TASK on r2SCAN geometries gives wurtzite CdSe (P6₃mc) containing 1.1×10²¹ cm⁻³ of Cl on the Se site (6.25% substitution) (periodic array of neutral dopants, at the undoped r2SCAN+rVV10 lattice, no spin-orbit coupling) (remark: not checked against measurements) a doping-induced valence band edge shift (aligned at the host cores) of -0.051 eV, a spectral weight P_Km(k) of the valence band edge state of 86 %, a Cl character of the VBM of 0.2 %, a ΔE_C on doping (host-core aligned) of -0.186 eV, a Bloch character retained by the conduction band edge of 98 % and a percentage contribution of chlorine to the conduction band minimum (CBM) of 2.0 %.

rev-vdW-DF2 predicts that the H adatom on Si-precovered tetragonal WSi2(112) (Si termination plus 7.2 Si adatoms/nm²) (1.24 nm² cell) (remark: the surface itself rearranges; an adsorbed state may be short-lived) has a shortest H–Si bond length between adsorbate and surface of 1.50 Å.

r2SCAN on r2SCAN+rVV10 geometries predicts that a surface Si atom (bonded to 3 N, and to F of the adsorbate; 2.1 Å below the adsorbate-free surface's top heavy atom) beside reacted WF6 (split into F5W (on N) and F (on Si)) on a-Si3N4 with 4.3 F/nm² and 4.3 NH/nm² (coverage 0.86 per nm²) (remark: one small patch, and a learned potential made the glass; the surface is metastable, as it has a lower form; other products may be lower) has an initial-state Bader charge of Si (no core hole) of 3.13 e and a Bader charge of Si with the core hole (hole charge included) of 3.19 e.

PBEsol ΔSCF on r2SCAN+rVV10 geometries predicts that a surface W atom (bonded to 10 W, and to Cl of the adsorbate; level with the adsorbate-free surface's top heavy atom; one of 6 alike) beside reacted InCl3 (split into In (on W) and 3 × Cl (on W)) on bare W(110) surface (coverage 0.88 per nm²) (remark: its lab check passed, but had no case like this; other products may be lower) has a W 4f7/2 BE (vs. E_F, one-point calibration to experiment) of 31.23 eV and a ΔE_B(W 4f7/2) relative to the substrate line of -0.16 eV.